S3SnZn in No. 148 was studied in r2SCAN+D3(BJ), where its formation energy equals -0.7 eV per atom.
Within DFT-HSE06, TiGa2F8 in C2/m is found to have a formation energy of -2.9 eV per atom.
PbSe2Sr in No. 123 was studied in DFT-HSE06, where its formation energy equals -1.4 eV per atom.
Within DFT-PBEsol, RhGe4 in P3121 is found to have a formation energy of -0.3 eV per atom.
Within DFT-r2SCAN, Hf4O in No. 43 is found to have a formation energy of -1.2 eV per atom.
Within DFT (LDA), PdF4 in Cmce (remark: doubtful: it includes the strain energy of another functional's geometry) is found to have a formation energy of -1.3 eV per atom.
Within PET-MAD-S 1.6 (machine-learned potential), Ba2Br2CNP in No. 8 (remark: doubtful: it relaxed to a cell whose proportions differ from the given one's by over 8%) is found to have a formation energy of -1.6 eV per atom.
HfFeRhAl in F-43m was studied in DFT (LDA) (remark: doubtful: it includes the strain energy of another functional's geometry), where its formation energy equals -0.8 eV per atom.